Relaxed structures from a DFT study of amorphous Ni36Al54C10; melt-quenched

They can include metastable forms, forms that only their symmetry keeps from distorting, and reference structures, such as a clean host or a free molecule. Many lattices were held, and may come from another functional. Learned potentials proposed many of the starting structures, and made any amorphous part.

A cell of the glass (76 Al, 14 C and 50 Ni atoms), relaxed in PBEsol with its volume free:
140
Lattice="12.0664 0 0 0 12.0664 0 0 0 12.0664" pbc="T T T"
C 6.952 0.59 0.339
C 0.951 10.069 0.322
Ni 6.98 9.935 0.354
Al 7.663 5.031 0.517
Al 7.744 2.479 0.591
Al 8.128 7.667 0.613
Al 11.578 8.634 0.945
Al 9.387 11.737 0.863
Ni 9.809 3.671 0.952
Ni 1.737 4.761 1.28
Al 2.74 10.152 1.261
C 3.162 8.123 1.386
Al 0.03 11.396 1.435
Al 1.765 2.044 1.55
Al 5.55 3.895 1.506
Al 3.973 6.231 1.523
C 8.565 9.524 1.518
Al 5.034 11.527 1.501
Al 11.146 1.815 1.636
Al 5.179 8.736 1.62
Ni 6.336 6.484 1.813
Ni 4.078 1.757 1.948
Al 11.482 5.347 1.93
Ni 9.168 5.931 2.127
Al 1.514 7.068 2.082
Ni 6.632 0.98 2.217
Ni 10.319 10.017 2.36
Ni 8.894 1.602 2.468
Ni 7.502 3.723 2.911
Al 3.096 3.876 2.931
Al 7.287 10.464 2.898
Al 8.987 8.168 3.048
Ni 0.425 3.316 3.124
Ni 0.633 0.718 3.171
Ni 11.432 7.72 3.16
Ni 3.348 8.49 3.336
Al 9.931 3.552 3.392
Al 10.217 0.062 3.491
C 7.968 0.196 3.677
Al 5.393 2.616 3.744
Ni 5.306 5.116 3.679
Al 3.351 10.863 3.733
Ni 0.886 5.607 3.874
Al 7.625 5.962 3.92
Al 5.66 7.595 3.963
Al 0.128 10.319 4.014
Ni 5.2 0.302 4.179
Al 2.854 1.331 4.247
Al 3.293 6.188 4.279
C 1.661 11.7 4.325
Al 10.348 5.966 4.38
Ni 5.406 9.889 4.477
Al 1.295 7.924 4.6
Al 7.926 1.974 4.665
Ni 9.199 10.45 4.667
Al 11.691 1.742 4.944
Ni 7.797 8.589 5.086
Al 1.533 3.713 5.244
Ni 3.871 3.826 5.242
Ni 8.718 4.388 5.318
Al 10.429 8.552 5.297
Ni 11.294 4.008 5.398
Al 7.117 11.337 5.431
Al 6.427 4.054 5.728
Al 3.499 8.878 5.704
Ni 11.919 6.701 5.95
Ni 6.572 6.416 5.999
C 2.769 2.284 6.079
Al 4.989 1.886 6.316
Ni 2.187 5.76 6.265
Al 1.301 11.559 6.274
Ni 0.324 9.322 6.375
Al 5.987 8.722 6.504
Al 10.654 11.033 6.48
Al 4.582 11.243 6.483
C 8.445 1.466 6.604
C 11.682 0.739 6.686
Al 8.696 7.064 6.739
Al 4.506 5.562 6.754
Al 10.09 2.554 6.913
C 7.69 0.493 7.101
Ni 10.09 5.23 7.058
Ni 3.152 0.85 7.349
Al 1.034 2.054 7.377
Al 1.763 7.82 7.398
Al 0.359 4.747 7.508
Al 8.319 9.834 7.536
Ni 3.111 3.537 7.566
Ni 2.646 10.151 7.631
Ni 4.233 7.731 7.774
Ni 5.63 3.664 8.035
Al 11.218 7.428 8.014
Al 7.684 5.009 8.135
Ni 6.491 11.735 8.173
Al 7.306 2.08 8.447
Ni 6.943 7.593 8.365
Al 11.171 0.411 8.632
Al 2.635 5.809 8.65
Al 0.528 9.752 8.801
C 10.136 2.122 8.919
Al 5.721 9.562 9.049
Al 1.881 0.144 9.131
Al 10.235 4.179 9.135
Ni 10.182 10.248 9.101
Al 4.475 1.829 9.239
Ni 9.414 6.437 9.188
Ni 4.122 11.413 9.224
Al 5.322 6.081 9.297
Ni 11.953 2.556 9.596
C 8.871 1.913 9.694
Al 1.913 3.404 9.651
Al 3.282 8.831 9.655
Ni 0.1 5.352 9.828
Ni 1.241 7.484 9.751
Al 8.555 11.879 9.81
Ni 3.981 4.235 9.852
Al 8.389 8.53 9.993
Al 6.153 3.638 10.549
Ni 7.44 6.183 10.521
Al 10.99 7.935 10.514
Al 5.982 11.788 10.614
Ni 8.464 3.738 10.679
Ni 2.045 10.59 10.798
Al 11.533 10.763 11.035
Al 10.188 2.04 11.205
Al 2.489 5.698 11.237
Al 0.767 1.195 11.298
Al 5.8 7.865 11.252
Al 3.43 0.369 11.548
Al 9.993 5.646 11.523
Ni 4.568 10.012 11.488
Ni 5.197 5.513 11.7
C 7.736 11.731 11.69
Al 0.083 3.892 11.782
Al 1.908 8.325 11.825
Ni 9.545 9.486 11.872
C 11.089 0.422 12.027
Ni 5.439 1.662 11.996
Al 3.527 3.337 12.026
Ni 0.279 6.51 12.022

A cell of the glass (76 Al, 14 C and 50 Ni atoms), relaxed in PBEsol with its volume free:
140
Lattice="12.0934 0 0 0 12.0934 0 0 0 12.0934" pbc="T T T"
Al 1.384 0.861 0.1
Al 7.908 4.093 0.073
Al 6.244 2.016 0.171
Al 3.258 4.436 0.182
Ni 9.438 5.931 0.195
C 2.748 11.378 0.296
Al 0.341 8.7 0.395
Ni 3.693 2.166 0.453
Ni 7.207 11.959 0.643
Ni 1.262 3.063 0.944
Al 5.74 8.283 0.938
Ni 10.082 8.684 1.049
Al 9.121 1.46 1.066
Al 11.376 10.964 1.138
Al 5.857 5.329 1.363
Al 2.866 9.702 1.383
Ni 11.482 1.222 1.557
Al 3.419 6.97 1.567
Al 1.297 5.354 1.674
Al 11.057 6.508 1.784
Al 8.027 7.128 1.758
Al 8.041 9.957 1.783
Ni 11.23 3.987 2.049
C 0.867 9.831 1.986
Al 2.915 0.389 2.08
Ni 5.283 0.756 2.066
Ni 7.425 2.721 2.194
C 1.242 1.542 2.341
Al 4.943 2.969 2.317
Ni 1.181 7.695 2.441
Al 5.486 10.578 2.424
C 10.008 10.085 2.521
Al 8.835 4.663 2.65
Ni 3.83 4.91 2.6
Ni 4.22 8.594 2.98
C 1.534 10.566 2.991
Al 7.466 0.387 3.091
Al 2.098 3.296 3.218
Ni 6.708 8.643 3.256
C 10.243 8.942 3.256
Al 10.452 0.032 3.424
C 0.171 1.314 3.351
Ni 6.441 4.486 3.664
Ni 11.917 9.935 3.69
Ni 3.251 10.805 3.738
C 10.491 4.343 3.841
Ni 0.167 5.409 3.783
Al 5.471 6.632 3.929
Ni 6.059 2.138 4.216
Al 2.497 6.131 4.17
Al 11.606 7.679 4.237
Al 8.814 7.948 4.385
Al 2.129 8.821 4.363
Al 4.358 0.586 4.483
Al 8.466 2.473 4.46
Al 11.844 2.967 4.478
Al 0.981 11.951 4.485
Al 4.218 3.859 4.749
Ni 10.083 5.956 4.777
Al 7.614 10.232 4.757
Al 4.969 9.636 5.06
Ni 8.91 0.053 5.208
Al 7.865 5.626 5.356
Ni 1.742 4.166 5.506
Ni 3.952 7.494 5.635
Ni 6.705 8.039 5.729
Al 6.663 0.489 5.793
Ni 9.963 3.725 5.793
Al 2.35 1.895 5.879
Al 10.894 10.568 5.939
Al 6.431 3.514 6.137
Al 2.657 10.757 6.238
Al 10.494 1.341 6.306
Al 11.905 5.402 6.293
C 2.442 8.657 6.332
Ni 4.623 1.958 6.462
Al 10.46 7.816 6.617
Ni 8.778 9.54 6.729
Ni 4.874 11.448 6.732
Al 5.633 6.162 6.826
Ni 0.807 0.275 6.861
Ni 8.167 2.027 6.967
Al 2.193 6.757 7.075
Al 3.534 4.394 7.224
Al 0.274 2.8 7.265
Al 0.756 8.894 7.393
Al 6.491 9.815 7.442
Ni 4.018 9.122 7.467
Ni 9.879 5.71 7.568
Al 7.991 7.298 7.629
C 0.059 10.771 7.612
Ni 7.676 4.745 7.732
Al 8.751 11.875 7.7
Al 9.716 3.373 8.135
Ni 1.37 4.745 8.07
Al 3.345 0.503 8.185
Ni 12.045 6.88 8.231
Al 5.903 1.216 8.278
Ni 11.075 0.163 8.429
Ni 2.428 2.594 8.407
Ni 5.411 3.626 8.353
Ni 4.14 6.73 8.604
Ni 1.85 10.674 8.609
C 7.753 1.136 8.95
Ni 9.922 7.876 9.019
Al 8.581 9.763 9.214
Al 4.69 10.63 9.2
Al 1.094 0.796 9.421
Al 11.44 4.877 9.384
Al 6.104 5.569 9.439
Al 11.294 9.988 9.386
Ni 11.504 2.444 9.501
C 6.605 10.029 9.523
Al 7.366 3.076 9.645
Al 3.07 8.609 9.65
Ni 3.502 4.598 9.758
Al 8.742 5.83 9.833
Al 1.731 6.251 9.793
C 9.917 11.383 9.801
C 4.835 0.398 9.878
Al 5.902 8.178 9.856
Al 9.445 1.303 10.024
Ni 0.825 8.535 10.129
Al 4.167 2.301 10.158
Al 6.83 11.981 10.307
Al 1.488 3.422 10.509
Ni 9.602 3.733 10.538
Al 11.206 7.055 10.905
Al 1.582 10.663 10.944
Ni 11.378 0.139 11.147
Al 4.253 6.529 11.117
Ni 5.539 4.061 11.23
Al 8.703 8.072 11.277
Ni 7.012 9.773 11.46
Ni 6.815 6.505 11.602
Al 9.19 10.97 11.653
Ni 11.95 4.959 11.822
Al 11.193 2.712 11.901
Al 4.552 12.019 11.882
Ni 1.812 6.928 11.982

A cell of the glass (76 Al, 14 C and 50 Ni atoms), relaxed in PBEsol with its volume free:
140
Lattice="12.074 0 0 0 12.074 0 0 0 12.074" pbc="T T T"
Al 9.245 0.504 0.026
Ni 4.49 4.433 0.034
Ni 8.292 7.667 0.149
Al 5.834 2.357 0.194
Al 10.171 3.148 0.269
Al 1.324 7.402 0.265
Al 6.332 9.393 0.371
C 10.637 11.159 0.374
Ni 0.613 3.841 0.526
Al 7.55 4.492 0.494
Ni 9.704 5.57 0.659
Ni 3.633 6.794 0.75
Ni 11.009 7.719 0.781
Ni 5.044 12.027 0.788
Al 9.481 9.68 1.12
C 1.813 10.972 1.14
Ni 8.128 2.14 1.426
C 11.748 2.534 1.435
Al 3.432 9.156 1.455
Al 7.28 11.893 1.585
Al 2.417 4.854 1.67
Al 11.873 5.713 1.707
Ni 1.059 9.294 1.77
Ni 3.994 2.945 1.851
Al 11.974 11.503 1.854
C 2.704 11.687 1.994
C 0.131 1.448 2.156
Al 4.897 5.282 2.225
Ni 7.23 6.107 2.306
Al 2.133 1.511 2.358
Ni 6.385 3.491 2.442
Al 5.419 7.763 2.376
Ni 7.514 8.726 2.401
Ni 5.406 10.192 2.351
C 4.027 11.473 2.399
Al 9.368 7.121 2.511
C 8.327 10.492 2.546
Al 10.067 1.985 2.658
Ni 1.937 7.142 2.729
Al 8.969 4.392 2.771
Al 5.179 1.166 2.973
Al 11.665 8.209 3.141
Al 0.089 3.51 3.391
C 3.104 5.691 3.474
C 3.512 2.263 3.605
Al 9.631 11.676 3.605
Ni 9.469 9.339 3.758
Ni 11.146 5.731 3.942
Al 1.991 9.278 3.979
Ni 11.677 1.04 4.052
Al 7.61 2.144 4.068
Ni 11.901 10.462 4.205
Al 7.283 10.528 4.31
Al 3.837 4.05 4.368
Al 6.638 4.886 4.383
Ni 5.473 8.901 4.43
Al 7.429 7.517 4.506
Al 4.394 11.035 4.477
Al 3.751 7.239 4.569
Ni 10.105 3.408 4.697
Al 1.386 5.505 4.702
Ni 1.871 2.438 4.757
Al 1.713 11.99 4.787
C 8.216 0.317 4.871
Ni 8.859 5.668 4.898
Ni 6.211 0.468 5.101
Al 10.148 7.66 5.186
Ni 0.549 7.716 5.34
Al 4.104 1.526 5.403
Al 9.654 1.335 5.817
Ni 5.894 3.164 5.813
Ni 3.479 9.254 5.926
Al 10.318 10.319 5.962
Al 11.963 2.542 6.077
Ni 8.243 9.117 6.191
Al 8.297 3.762 6.307
Al 10.866 5.172 6.287
Al 0.956 9.822 6.408
Ni 12.015 12.069 6.442
Al 5.582 7.907 6.53
Ni 5.884 10.397 6.507
Al 4.535 5.131 6.711
Ni 6.805 5.757 6.658
Al 7.978 11.574 6.775
Al 2.156 4.007 6.857
Ni 0.842 5.981 7.137
Al 2.087 1.416 7.167
Al 8.813 6.818 7.329
Al 2.582 7.523 7.305
Al 3.831 11.287 7.34
Al 5.958 1.087 7.402
Al 11.438 7.917 7.528
Ni 4.165 2.765 7.594
C 2.601 9.707 7.631
Ni 8.247 1.871 8.022
Al 10.402 0.171 8.163
Al 10.218 3.227 8.237
Al 6.41 3.642 8.156
Ni 7.123 8.284 8.273
Al 9.289 9.537 8.31
Ni 0.092 1.818 8.417
Ni 4.311 9.046 8.4
Al 1.227 11.444 8.497
Ni 8.389 4.775 8.609
Ni 10.742 5.916 8.642
Ni 2.931 5.542 8.68
Al 0.453 4.394 8.941
Al 5.395 6.421 8.866
Al 6.235 10.464 8.855
Ni 11.533 9.738 9.177
Al 3.754 1.088 9.317
Ni 2.273 2.953 9.259
Ni 1.962 9.182 9.329
Al 0.91 6.996 9.462
Al 8.227 0.14 9.603
Ni 6.117 1.659 9.743
Al 4.355 3.886 9.81
Al 7.799 6.719 9.999
Ni 10.139 1.698 10.143
Ni 5.815 8.396 10.34
C 0.897 10.611 10.33
Al 8.078 2.819 10.359
Ni 6.512 4.635 10.414
Al 9.794 4.87 10.48
Al 3.462 7.58 10.451
Al 10.358 7.645 10.511
Al 8.101 9.425 10.563
Al 4.176 10.197 10.682
Al 11.365 11.88 10.691
Al 0.392 2.291 10.751
Al 2.228 5.135 11.026
C 3.876 0.1 11.087
C 5.2 0.653 11.074
Ni 6.687 11.415 11.11
Ni 11.873 5.793 11.202
Al 1.921 12.055 11.494
Ni 2.101 9.617 11.669
Al 11.752 9.609 11.719
Al 2.8 2.614 11.852
Al 5.839 6.53 11.906
